Compound; Space group; Case; Functional; Remark; Result; experimental value
Sn3ZnN2; P63/mmc; -; optB88-vdW; -; density of states within about 0.4 eV of the Fermi level 0.281 states/eV per atom; -
NbMoSe4; Amm2, no. 38; -; GFN1-xTB (tight binding); doubtful: it relaxed to a cell whose proportions differ from the given one's by over 8%; calculated band gap 0.00 eV; -
NdOI; P4/nmm; -; rVV10; doubtful; largest spin moment on one atom 2.876 μB; -
C12H10N2Te2; P1, no. 1; at 4.5 GPa; PET-OMAD-S+D3(BJ) (machine-learned potential); without LO-TO splitting; top optical phonon 3065 cm⁻¹; -
CuNbO3; R-3, no. 148; -; DFT (LDA); -; mean electron mass 2.00 electron masses; -
Au2MoO4; Fd-3m, no. 227; -; hybrid DFT (HSE06); -; calculated band gap 1.98 eV; -
AuPbSeF; P4/nmm; -; vdW-DF3-opt1; -; "hole mass (harmonic mean over directions) 0.365 m_e; shear modulus (Hill average) 23.89 GPa; Young's modulus (Hill average) 64.60 GPa; elastic constant C11 115.4 GPa; elastic constant C12 65.05 GPa"; -
aluminium (Al); Ia-3, no. 206; -; DFT (r2SCAN); -; calculated band gap 0.00 eV; Al (Fm-3m): band gap 0 eV (a metal, no gap)
W2VS5Te; P3m1, no. 156; on the lattice of W2ZrS5Te; SCAN+rVV10; -; "density of states within about 0.2 eV of the Fermi level 0.094 states/eV per atom; spin polarisation near the Fermi level 57.21 %; largest spin moment on one atom 1.181 μB"; -
Zr4InGaC2; R-3m, no. 166; -; DFT (r2SCAN); -; density of states within about 0.2 eV of the Fermi level 0.295 states/eV per atom; -
Mg3La3CoPd2; P-62m, no. 189; -; N12; -; density of states within about 0.2 eV of the Fermi level 0.846 states/eV per atom; -
HTT La2NiO4; -; -; revTPSS; -; "density of states within about 0.2 eV of the Fermi level 0.216 states/eV per atom; spin polarisation near the Fermi level -60.78 %; largest spin moment on one atom 1.356 μB"; La2NiO4 (phase not stated): ordered moment 1.68 μB (for Ni, neutron diffraction)